At the DFT-r2SCAN level, monoclinic BaCu6Te6S in P2, no. 3 shows an electrons per atom (filled shells, Te 5p) of 4.6, a band centre from the Fermi level (filled shells, Te 5p) of -3.53 eV, an electrons per atom (filled shells, S 3p) of 5.0 and a band centre from the Fermi level (filled shells, S 3p) of -4.53 eV.
At the DFT-r2SCAN level, spinel CuFeRh4S8 in F-43m shows an electrons per atom (filled shells, S 3p) of 4.5 and a band centre from the valence band top (filled shells, S 3p) of -3.90 eV.